First-principles data

DD-PBE0 on HSE06 geometries predicts that the Va$_{\mathrm{Ga}}$-Se$_{\mathrm{As}}$ complex in zincblende GaAs (#216) (charge -1, spin 1/2, about Cs symmetry, nucleus: As with 4 Ga at 2.45 to 2.47 Å, 4.16 Å from the atom with the most spin, mean of 2 alike) (remark: probably depends on the cell's size; the isotropic part lacks core polarization) has an isotropic part of the ⁷⁵As hyperfine interaction of 5.56 MHz and a ⁷⁵As anisotropic hyperfine constant b (A∥ = a + 2b) of 8.87 MHz.